Calculated properties

cubic BAs, carbon-for-arsenic substitution next to a carbon-for-arsenic substitution (CAs–CAs), charge 0, Cs symmetry, local vibrational mode: the 4th highest of 12 found about its light atoms by r2SCAN (remark: the structure may be metastable in r2SCAN; further local modes may be missing; may lie within the host's longitudinal optical band) → proportion of the vibrational mode's kinetic energy carried by the defect C with the smaller separation from its closest B 0.55, greater of the fractional contributions to the mode kinetic energy from the 2 B neighbours 1.73 Å away from the C of the defect 0.12, fraction of the mode's kinetic energy on a B atom 1.73 Å from the defect's C atom (smaller fraction of 2 such atoms) 0.11, kinetic energy fraction of the mode localized on a B neighbor at 1.59 Å from the defect C 0.10, kinetic energy fraction of the mode localized on a B neighbor at 1.81 Å from the defect C 0.04, tilt of the local-mode motion from a ⟨110⟩ direction on the defect C lying closer to its nearest B neighbour 0 deg
amorphous In-Zn-O with In:Zn = 1:2, O atom (neighbours Zn at 1.97 Å (which has 4 O), In at 2.07 Å (5 O), Zn at 2.10 Å (5 O), Zn at 2.41 Å (4 O); 2.37 Å from the defect) at an O vacancy (charge +2; the missing O was bonded to 2 In and 2 Zn; nearest metals Zn at 2.3 Å, Zn at 2.3 Å, In at 2.7 Å, In at 3.0 Å and Zn at 3.0 Å), 1 eV broadening, energy scale calibrated to ZnO's measured peak by r2SCAN with a full core hole (remark: such values missed their lab check; a learned potential made the glass) → onset energy of the oxygen K-edge NEXAFS spectrum at the 0.25 Mb level 531.29 eV, center of gravity of the O K-edge absorption from 528 to 548 eV 538.23 eV, oxygen K-edge absorption peak energy (1st of 3 peaks) 533.1 eV, E_peak (O K-edge XAS, 2nd of 3 peaks) 537.9 eV, O K-edge XANES peak position (peak 3 of 3) 541.2 eV
reaction Ti(N(CH3)2)CpN* → Ti(N(CH3)2)(Cp)* + N* on N/Ti-terminated TiN(100) by rev-vdW-DF2 → d(Ti–N) at the transition state for the bond being cleaved 3.06 Å, ν_imag of the transition state (magnitude, slab frozen) 119 cm⁻¹, transition-state net Bader charge of the adsorbate -0.56 e, ZPE correction to the forward barrier -0.05 eV
bare, unpassivated (001) surface of the monoclinic polymorph of HfO2, surface Hf atom (bonded to 5 O, and to F of the adsorbate; 0.8 Å below the adsorbate-free surface's top heavy atom) beside reacted F2 (split into 2 × F (on Hf)), coverage 0.95 per nm² by PBEsol ΔSCF on r2SCAN+rVV10 geometries (remark: its lab check passed, but had no case like this; the surface is metastable, as it has a lower form; other products may be lower; less sure for a transition metal in a compound) → ΔBE(Hf 4f7/2) vs. the substrate peak -0.02 eV
wurtzite GaN (P6_3mc), zinc-for-gallium substitution next to a manganese-for-gallium substitution (ZnGa–MnGa), charge -1, spin 2, about Cs symmetry, nucleus: N with 1 Mn at 1.89 Å, 2 Ga at 1.91 Å and 1 Zn at 2.09 Å, 1.89 Å from the atom with the most spin by DD-PBE0 on HSE06 geometries → isotropic part of the nitrogen-14 hyperfine tensor -0.96 MHz, ¹⁴N dipolar HFCC A_dip (A∥ = A_iso + 2A_dip) -1.91 MHz, local spin population from Voronoi analysis -0.055 electrons
amorphous In-Zn-O with In:Zn = 1:3, Zn atom (bonded to 5 O at 1.94 to 2.43 Å), defect-free, quenched sample 7 by r2SCAN with semicore states (remark: such values missed their lab check; a learned potential made the glass) → C_Q(⁶⁷Zn) 28.5 MHz
reaction Zr(CH3)2* → Zr(CH2)(CH3)* + H* on Si-terminated ZrSi2(021) (axes c < a < b) by harmonic transition-state theory on rev-vdW-DF2 (remark: this method missed its lab check on barriers) → lg(k_fwd/s⁻¹) at 200 °C 5.7, lg(k_fwd/s⁻¹) at 300 °C 6.8, lg(k_fwd/s⁻¹) at 400 °C 7.6, log10 k_b (s⁻¹ per site, unit coverages) at 300 °C 0.2
wurtzite BeO (P63mc), interstitial K by DD-RSH-CAM (remark: the guest may have taken a host atom's site) → shortest K–O separation, defect charge 0 2.12 Å
alpha-Al2O3 (R-3c), carbon-for-oxygen substitution next to a carbon-for-aluminum substitution (CO–CAl), in its lowest form at each charge by HSE06 (remark: the supercell may bias an open shell's anisotropy; not checked against measurements) → algebraically smallest eigenvalue of P_ij, the elastic dipole tensor, in the 0 charge state (positive if the crystal expands) -2.0 eV, intermediate eigenvalue of the elastic dipole tensor in charge state 0 (positive for lattice expansion) 2.1 eV, highest principal component of the elastic dipole tensor, P_max (charge state 0, positive for expansion of the host) 13.7 eV
clean 4H-SiC(11-20) surface, C atom (in C4H12NSi; bonded to 3 H and Si; one of 2 alike) of reacted SiMe3(NMe2) (split into C4H12NSi (on C and Si) and CH3 (on Si)), coverage 0.93 per nm² by HSE06 ΔSCF on r2SCAN+rVV10 geometries (remark: not checked against measurements; other products may be lower) → E_B(C 1s) − E_B(C 1s of C bonded to 3 H and one Si in SiMe3(NMe2) gas) 0.38 eV
amorphous Ga-Zn-O with Ga:Zn = 5:1, O atom (bonded to 3 Ga; to 2 Ga and 1 Zn without the defect; 3.83 Å from the defect) at an O vacancy holding one H (charge -1; as H on metal; the missing O was bonded to 2 Ga and 1 Zn; nearest metals Ga at 1.4 Å, Ga at 1.8 Å, Zn at 2.8 Å, Ga at 3.2 Å and Ga at 3.3 Å) by HSE06 on r2SCAN geometries (remark: such values missed their lab check; a learned potential made the glass; metals trap two of the electrons; the sign means little, as η is near 1) → nuclear quadrupole coupling constant C_Q of ¹⁷O 5.13 MHz
amorphous In-Ga-Zn-O (In:Ga:Zn = 2:1:3), O atom (of a hydroxyl; neighbours Ga at 1.94 Å (which has 4 O), Zn at 2.03 Å (4 O), Zn at 2.28 Å (5 O); H at 0.986 Å; 0.99 Å from the defect) at interstitial H (charge -1; as a hydroxyl; nearest metals Zn at 2.4 Å, Ga at 2.4 Å, Zn at 2.4 Å, Zn at 2.7 Å and Ga at 3.1 Å) by HSE06 ΔSCF on r2SCAN geometries (remark: a learned potential made the glass; it may ionize in a larger cell; metals trap two of the electrons, and in HSE06 such forms are almost never as stable as charge +1; without the cell's charged background, about 0.2 eV higher per unit of positive charge) → O 1s core-level binding energy shift relative to the O average in the defect-free film 1.90 eV